Simulation summary

With r²SCAN+D4, we obtain for the (1 0 0) surface plane of MgZn₂S₂Te (Imm2, orthorhombic) (6.0 Å thick) an EA of 3.3 eV. Calculations on Be2SnSiSb4 (I-4) with LDA (remark: doubtful: it includes the strain energy of another functional's geometry) yield an E_f of 0.1 eV atom⁻¹. With LDA, we obtain for Sb substituting for Hg in wurtzite-stannite Cu₂HgSiSe₄ (1-in-4 replacement) (remark: doubtful: it includes the strain energy of another functional's geometry) a ΔE_sub of 1.6 eV. Calculations on BaSr₂FeSn₂O₉ (P3̄m1, trigonal) with HSE06 yield a volume per atom of 13 Å³ per atom. Calculations on Sn substituting for P in In₂PSb (P3m1, trigonal) (1-in-9 replacement) with r2SCAN yield an a-axis length of 4.399 Å, a lattice parameter c of 7.339 Å, an average bond length at the dopant site (4 nearest neighbors) of 2.764 Å and a lattice volume change on a per-atom basis of 1.480 %. With SOGGA, we obtain for La substituting for Y in YScIr (P31m, trigonal) (1-in-9 replacement) a DOS within ~0.4 eV of EF of 1.006 states/eV per atom. With HSEsol, we obtain for the (101̄0) surface plane of dihafnium silicide (P6̄2m, hexagonal) (18.8 Å thick) an electron work function of 3.9 eV. With HISS, we obtain for O substituting for S (3-fold site) in Bi₅S₈ (F4̄3m, cubic) (1-in-16 replacement) (remark: doubtful: the cells may differ in a second way, such as a distortion that only some of them made, so their differences needn't come from the stated change) a DOS within ~0.4 eV of EF of 0.053 states/eV per atom. Calculations on La substituting for Y in Ba2YPdO6 (Fm-3m) (1 in 4) with PBEsol yield a ΔE_sub of 1.0 eV. With rev-vdW-DF2, we obtain for the (1 0 0) surface plane of Nb₂VSi₂ (P4/mbm, tetragonal) (13.0 Å thick) (remark: doubtful: it includes the strain energy of another functional's geometry) a surface energy σ of 2.8 J/m^2. Calculations on Sb substituting for Sn in Ti2ZnSn (P4/mmm) (1 in 8) with LDA yield a DOS within ~0.4 eV of EF of 0.814 states/eV per atom. With SevenNet-0 (machine-learned potential), we obtain for CaOF (C2/m, monoclinic) a bulk modulus B0 of 68 GPa. With optB86b-vdW, we obtain for P substituting for S (site 2 of 5) in a sheet of ZrSn₄S₁₀ (1-in-20 replacement) (remark: doubtful: it includes the strain energy of another functional's geometry) a ΔE_sub of 2.5 eV. Calculations on Ti₂Nb₄Mo₈AlAg (C2/m, monoclinic) with PBEsol (remark: doubtful: the average over energy may be far from the value at the Fermi level itself, and can even change the other way) yield a DOS within ~0.4 eV of EF of 0.973 states/eV per atom. Calculations on Ru₄SbAs₃S₄ (P1, triclinic) with evGW@r²SCAN yield a theoretical energy band gap of 1.5 eV. Calculations on As substituting for Si (site 4 of 4) in NbW₃Si₈ (P4/mmm, tetragonal) (1-in-32 replacement) with PET-OMAD-S (machine-learned potential) yield a ΔE_sub of 0.4 eV. With LDA, we obtain for Mn2B (I4/mcm) a DOS within ~0.4 eV of EF of 0.963 states/eV per atom. With vdW-DF3-opt1, we obtain for the (0 0 1) surface plane of bismuth oxysulfide (Pnnm, orthorhombic) (9.5 Å thick) an IP of 4.9 eV. With r²SCAN+D3(BJ), we obtain for the (1 0 0) surface plane of Sn₅As₄P (I4/mmm, tetragonal) (8.0 Å thick) (remark: doubtful) a DOS within ~0.2 eV of EF of 0.396 states/eV per atom. Calculations on the (1 0 0) surface plane of Pd₅Ni₂ (I4/mmm, tetragonal) (4.0 Å thick) with r²SCAN+SOC yield an electron work function of 4.6 eV. With HISS, we obtain for a slab cut parallel to the (100) plane of SrMnRhGe₂ (t ≈ 8 Å, outermost Mn atoms replaced with Cu) (remark: doubtful) an electron work function of 3.6 eV. Calculations on a sheet of Zr3TiTe8 (R-3m) (1 layer) with rVV10 yield a theoretical energy band gap of 0.0 eV. Calculations on Ga₂Al₄P₃As₃ (Pmm2, orthorhombic) with r2SCAN yield an a-axis length of 3.942 Å, a lattice parameter b of 3.942 Å and a lattice parameter c of 16.70 Å. With r²SCAN+SOC, we obtain for the (0001) surface of Pd3AuSb8 (R-3) (3.8 Å film) an electron work function of 4.3 eV. Calculations on a neutral C vacancy (next to 3 Cr and 3 Ta) in TaCr₃Al₂C₂ (P3m1, trigonal) (supercell size: 32 atoms) with optB88-vdW yield a DOS within ~0.4 eV of EF of 0.704 states/eV per atom. Calculations on P substituting for N in ScZr₄N₄ (I4/m, tetragonal) (1-in-16 replacement) with PBEsol yield a ΔE_sub of 2.7 eV. With SevenNet-l3i5 (machine-learned potential), we obtain for MgNi₆Ga₈ (R3̄, rhombohedral) a G_Hill of 37.93 GPa, a Young's modulus E in the Hill approximation of 102.1 GPa, a c11 of 154.0 GPa, a c12 of 79.97 GPa, a c13 of 76.96 GPa and a c33 of 235.2 GPa. With r²SCAN+SOC, we obtain for the (1 0 0) surface plane of W₂NiP₃ (C2/m, monoclinic) (12.1 Å thick) a surface energy σ of 2.0 J/m^2. Calculations on a neutral S vacancy (site 1 of 4) in Zn₃S₂Se (Pm, monoclinic) (24-atom supercell, referenced to the pure elements) with LDA (remark: doubtful: it includes the strain energy of another functional's geometry) yield a defect formation enthalpy ΔHf of 4.3 eV. Calculations on Sn₂S₂SeTe (Pm, monoclinic) with r²SCAN+D3(BJ) yield a theoretical energy band gap of 0.1 eV. With r2SCAN, we obtain for a neutral In interstitial in SrInBi2 (P4/mmm) (32-atom cell) a largest atomic shift in the host crystal of 1.345 Å. Calculations on WMoS3Se (Imm2) with r²SCAN+D3(BJ) yield a theoretical width of the largest electronic gap close to EF of 0.740 eV and a theoretical HOMO-LUMO energy gap ΔEHL of 0.740 eV.